Calculations on a H-on-As substitution in Al<sub>2</sub>SbAs (space group P-4m2) (ordered alloy) with r²SCAN+rVV10 yield a Q<sub>Bader</sub>(H), q = +2 of -0.81 e, a Q<sub>Bader</sub>(H), q = 0 of -0.84 e and a Q<sub>Bader</sub>(H), q = -1 of -0.83 e.
Calculations on H at an interstitial site in zinc-blende ZnS with r2SCAN meta-GGA yield a Q<sub>Bader</sub>(H), q = +1 of -0.05 e and a Q<sub>Bader</sub>(H), q = -1 of -0.52 e.